First-principles data

URu3B2 [P6/mmm, no. 191] by r2SCAN meta-GGA -> magnetization M 0.23 μB/atom
Cs2MoI3Br3 [P-3m1], -2% biaxial strain in the (0001) plane by HSE06 hybrid DFT -> magnetization M 0.22 μB/atom
NiAgB2Cl8 [P-3m1, no. 164] by LDA+U -> magnetization M 0.08 μB/atom
Mn3Zn11 [Immm, no. 71], ε_biax = -1% in the (001) plane by optPBE-vdW -> magnetization M 0.56 μB/atom